| compound | symmetry | case | functional | remark | result | observed |
|---|---|---|---|---|---|---|
| Cu2Ni2Co | R3m | - | DFT (PBEsol) | - | cell parameter a 2.467 Å; cell length c 30.50 Å; mass per unit volume 9.404 g/cc; average nearest-neighbor distance ⟨dNN⟩ 2.446 Å; min. Cu–1NN distance 2.467 Å; longest center-to-vertex distance in the Cu coordination polyhedron 2.519 Å | - |
| zinc-blende SiGe | F-43m | - | DFT (r2SCAN) | - | theoretical smallest valence-to-conduction band gap at the same k-point 2.132 eV | - |
| Pd3Si2 | P-6m2 | - | PET-OMat-S (machine-learned potential) | - | V/N 15.8 A^3/atom | - |
| CrAgP2Se6 | - | 2D slab, uniaxial strain of +1.2% in the sheet plane, transverse to the shortest primitive vector | hybrid DFT (HSE06) | - | E_vac − E_CBM 4.26 eV | - |
| Fe2SeTe | C222 | - | RPBE | - | theoretical band gap 0.00 eV | - |
| Ga4P2AsSb | R3m | on the lattice of In4P2AsSb | MACE-MPA-0 (machine-learned potential) | - | bulk modulus K 16 GPa | - |
| InGaZnO4 | R3m | -3% uniaxial strain along [11-20], other dimensions held | DFT (PBEsol) | - | average nearest-neighbor distance ⟨dNN⟩ 1.965 Å; min. Ga–1NN distance 1.885 Å; longest center-to-vertex distance in the Ga coordination polyhedron 1.968 Å | - |
| Ru3LaGeSi | P6_3/mmc | - | DFT (PBEsol) | - | average DOS within approximately ±0.4 eV of the Fermi level 0.864 states/eV per atom; energy difference ΔE with respect to the P-6c2 ordered configuration 8.454 meV/atom | - |
| NaCrO2 | C2/m | +3% biaxial strain in the (001) plane | mBJ | - | magnetization M 0.00 μB per atom | - |
| Mo2SeTe3 | Pm | (001)-plane biaxial strain: +1% | rev-vdW-DF2 | - | theoretical band gap 0.00 eV | - |
| Ga3In2AsN4 | P1 | +1.6% uniaxial strain parallel to [001] | DFT (PBEsol) | doubtful: the gap is so narrow that the bands may be inverted | reciprocal of the direction-averaged inverse hole effective mass 0.117 m_e | - |
| Ti3Nb2N5 | I4/mmm | - | DFT (PBEsol) | - | average DOS within approximately ±0.2 eV of the Fermi level 0.422 states/eV per atom | - |
| InCu2GaO4 | P-3m1 | - | hybrid DFT (HSE06) | - | theoretical band gap 1.70 eV | - |
| half-Heusler PtTiGe | F-43m | (001)-plane biaxial strain: +1.6% | PBE+SOC | - | theoretical smallest valence-to-conduction band gap at the same k-point 1.498 eV | - |
| h-tungstic oxide | P6/mmm | - | DFT (r2SCAN) | - | theoretical band gap 0.95 eV | WO3 (hexagonal, P6/mmm): optical gap = 3.17 eV (nanostructure, hydrothermal nanosheet film grown with 20% ethanol, UV-Vis Tauc plot) |
| Mo2SSe2Te | P3m1 | (0001)-plane biaxial strain: +1% | PBE0@PBE | - | theoretical smallest valence-to-conduction band gap at the same k-point 1.864 eV | - |